monoclinic HfO₂(1̄11) after fluorination to a coverage of 18.3 F/nm², one impact of a neutral 50 eV Xe atom, incident at 0° to the surface normal, trajectory 1.14 Å from F (height 1.0 Å above the top) and 1.30 Å from Hf (depth 0.5 Å below the top), 0 K slab
functional: r2SCAN molecular dynamics
remark: not checked against measurements; one trajectory, not a mean
number of the slab's bonds left broken (between the atoms that remain, after relaxing): 15
number of new bonds in the slab (between the atoms that remain, after relaxing): 7